First-principles data

With MACE-MPA-0 (machine-learned potential), we obtain for the (311) facet of antifluorite lithium oxide (9.7 Å film) a γ_surf of 1.37 J/m2. Calculations on the (110) facet of Mg2Rh (space group Cmcm, no. 63) (12.4 Å film) with GGA-PBEsol yield a γ_surf of 1.45 J/m2. With PET-MAD-S 1.6 (machine-learned potential), we obtain for the (100) facet of CaRh2Al2 (space group P4/mbm, no. 127) (3.7 Å film) a γ_surf of 1.95 J/m2. With MACE-MPA-0 (machine-learned potential), we obtain for the (100) facet of famatinite-type In0.25Ga0.75N (9.3 Å film) a γ_surf of 1.98 J/m2. Calculations on the (110) surface of CaZr4Zn5 (space group P4/mmm) (7.1 Å film) with PET-OMAD-S (machine-learned potential) yield a γ_surf of 1.44 J/m2. Calculations on the (100) facet of CaNi2In2 (space group I4/mmm, no. 139) (8.6 Å film) with vdW-DF (remark: doubtful: it includes the strain energy of another functional's geometry) yield a γ_surf of 0.85 J/m2. With r²SCAN, we obtain for the (010) facet of InGaSe3 (space group Cc, no. 9) (6.0 Å film) a γ_surf of 0.33 J/m2. Calculations on the (100) facet of ordered Ta0.5Nb0.5Ge2 (space group C2/m, no. 12) (8.5 Å film) with r2SCAN+SOC (remark: doubtful: it includes the strain energy of another functional's geometry) yield a γ_surf of 1.29 J/m2. With HSE, we obtain for the (001) facet of Sr5Ga2 (space group C2/c, no. 15) (8.1 Å film) (remark: doubtful: it includes the strain energy of another functional's geometry) a γ_surf of 0.55 J/m2. With r2SCAN+D3(BJ)-ATM, we obtain for the (010) facet of Rh5Cu (space group C2/m, no. 12) (5.6 Å film) a γ_surf of 2.69 J/m2. With GGA-PBEsol, we obtain for the (100) facet of Au5Ag (space group Cmmm, no. 65) (12.4 Å film) a γ_surf of 1.18 J/m2. Calculations on the (110) facet of ordered BaSe0.5Te0.5 (space group P4/mmm, no. 123) (6.8 Å film) with GGA-PBEsol yield a γ_surf of 0.28 J/m2. Calculations on the (010) surface of Au5Zn2Al2 (space group C2/m) (8.7 Å film) with BLYP (remark: doubtful: it includes the strain energy of another functional's geometry) yield a γ_surf of 0.45 J/m2. With r²SCAN, we obtain for the (100) surface of MgCdSSe (space group Pmn21) (6.2 Å film) a γ_surf of 0.49 J/m2. Calculations on the (100) facet of beta-RbCrCl3 (12.0 Å film) with MACE-MPA-0 (machine-learned potential) (remark: not the ground state) yield a γ_surf of 0.12 J/m2. With PET-OMat-S (machine-learned potential), we obtain for the (110) facet of Y5CuIn4 (space group P4/mmm, no. 123) (9.9 Å film) a γ_surf of 0.86 J/m2. Calculations on the (001) facet of Nb10Mo (space group C2/m, no. 12) (6.2 Å film) with r²SCAN yield a γ_surf of 2.58 J/m2. Calculations on the (110) facet of face-centered cubic zirconium (11.0 Å film) with EAM (force field) yield a γ_surf of 1.63 J/m2. Experiment gives Zr (α (hcp), P63/mmc) a mean surface energy of 1.9 J/m². Calculations on the (100) facet of Cu8P (space group I4/mmm, no. 139) (15.1 Å film) with TM (remark: doubtful: it includes the strain energy of another functional's geometry) yield a γ_surf of 2.05 J/m2. Calculations on the (010) facet of Fr2Na3Br5 (space group C2/m, no. 12) (9.3 Å film) with r²SCAN yield a γ_surf of 0.21 J/m2. With r2SCAN+rVV10, we obtain for the (100) surface of Fe2Pt2PdNi2 (space group C2/m) (8.1 Å film) (remark: doubtful: it includes the strain energy of another functional's geometry) a γ_surf of 2.56 J/m2. With r2SCAN+D3(BJ)-ATM, we obtain for the (11-20) surface of InTeS2 (space group R-3m) (7.5 Å film) a γ_surf of 0.47 J/m2. Calculations on the (11-20) facet of Ti4AlC2S (space group P-6m2, no. 187) (7.8 Å film) with HSE (remark: doubtful: it includes the strain energy of another functional's geometry) yield a γ_surf of 2.50 J/m2. Calculations on the (110) facet of Y2PdAg (space group P4/mmm, no. 123) (19.8 Å film) with HSE (remark: doubtful: it includes the strain energy of another functional's geometry) yield a γ_surf of 1.00 J/m2. With r²SCAN, we obtain for the (11-20) surface of ZrNbW2N4 (space group P-6m2) (5.9 Å film) a γ_surf of 2.11 J/m2. With WC, we obtain for the (10-11) facet of Sc2Hf2Co3 (space group R-3m, no. 166) (11.2 Å film) (remark: doubtful: it includes the strain energy of another functional's geometry) a γ_surf of 1.99 J/m2. Calculations on the (010) facet of Ta5Rh (space group Cmmm, no. 65) (13.6 Å film) with r2SCAN+SOC (remark: doubtful: it includes the strain energy of another functional's geometry) yield a γ_surf of 3.00 J/m2. Calculations on the (100) facet of FrNa2SbS4 (space group I-42m, no. 121) (11.0 Å film) with HSE yield a γ_surf of 0.22 J/m2. With HSE, we obtain for the (11-20) surface of Ca2LaZn2Ga2 (space group R-3m) (4.4 Å film) (remark: doubtful: it includes the strain energy of another functional's geometry) a γ_surf of 0.91 J/m2. With BLYP, we obtain for the (10-10) surface of Mg3RhAg2 (space group P-3m1) (11.8 Å film) (remark: doubtful: it includes the strain energy of another functional's geometry) a γ_surf of 0.79 J/m2. With vdW-DF-cx, we obtain for the (110) facet of AuAl (space group P4/nmm, no. 129) (10.0 Å film) (remark: doubtful: it includes the strain energy of another functional's geometry) a γ_surf of 0.92 J/m2. With HSE, we obtain for the (100) surface of Hf2Nb3C2N3 (space group C2/m) (18.4 Å film) (remark: doubtful: it includes the strain energy of another functional's geometry) a γ_surf of 3.78 J/m2.